{"formula": "RuB2 (ruthenium boride)", "sg": "P6_3/mmc, no. 194", "xc": "DFT-r2SCAN", "ΔH_f [eV per atom]": -0.3}